[DFT-PBEsol] CaPd4Ga2Al intermetallic (R-3m), neutral Pd vacancy defect (14-fold site), calculated in a cell of 32 atoms: N(E) within ~0.4 eV of EF = 0.369 states/eV per atom
[DFT-r2SCAN] delafossite PdCoO2 (R-3m), Sb substituting for Pd, 1 in 7: N(E) within ~0.4 eV of EF = 0.261 states/eV per atom
[HSEsol] AuSn4Sb3 (gold tin antimonide) (Pmn2_1), In incorporated on the Sn sublattice (site 1 of 3), substitution level 1/16: N(E) within ~0.4 eV of EF = 0.183 states/eV per atom
[r2SCAN+SOC] ordered Zr1.75Ti0.25Co (Imma), distant dopant pair: N(E) within ~0.4 eV of EF = 1.060 states/eV per atom
[rev-vdW-DF2] MgHf2In3 intermetallic (Cmmm), Li incorporated on the Mg sublattice, substitution level 1/6: N(E) within ~0.4 eV of EF = 0.377 states/eV per atom
[HSE12s] YPd2Si2 (I4/mmm), Pt substituting for Pd, 5.56% Pt: N(E) within ~0.4 eV of EF = 0.374 states/eV per atom
[DFT-r2SCAN] Hf3Ru4Ge (Pmmm), As substituting for Ge, 1 in 4: N(E) within ~0.4 eV of EF = 0.274 states/eV per atom
[AM05] ZrTiV3Ir intermetallic (R3m): N(E) within ~0.4 eV of EF = 0.833 states/eV per atom
[DFT-PBEsol] MnSe (manganese selenide) (P6_3/mmc), (11-20) slab, t_film = 3.8 Å (remark: not the ground state): N(E) within ~0.4 eV of EF = 0.917 states/eV per atom, spin polarization around the Fermi energy = 16.89 %, maximum atom-resolved spin moment = 3.687 μB
[DFT-r2SCAN] TiTa2Nb5 intermetallic (I4/mmm), neutral Nb vacancy defect (next to 8 Nb), calculated in a cell of 32 atoms: N(E) within ~0.4 eV of EF = 1.423 states/eV per atom
[BEEF-vdW] BaMgAgGa (R3m): N(E) within ~0.4 eV of EF = 0.639 states/eV per atom
[DFT-r2SCAN] Mg2La4IrRh5Ga8 (Fmm2) (remark: doubtful: the cells may differ in a second way, such as a distortion that only some of them made, so their differences needn't come from the stated change): N(E) within ~0.4 eV of EF = 0.664 states/eV per atom
[HSE12] TaW4 intermetallic (I4/m), neutral W-on-Ta antisite defect, calculated in a cell of 25 atoms: N(E) within ~0.4 eV of EF = 0.258 states/eV per atom
[DFT-PBEsol] SrScAg2 intermetallic (P4/mmm), In incorporated on the Ag sublattice, substitution level 1/16: N(E) within ~0.4 eV of EF = 0.768 states/eV per atom
[rMS-RPBEl] ordered Ta0.5Nb0.5C (P31m), neutral Nb-on-Ta antisite defect (3-fold site), calculated in a cell of 36 atoms: N(E) within ~0.4 eV of EF = 0.497 states/eV per atom
[DFT-r2SCAN] Ti8C3N2 (C2/m), neutral Ti vacancy (next to 2 C and 1 N), 26-atom cell: N(E) within ~0.4 eV of EF = 0.486 states/eV per atom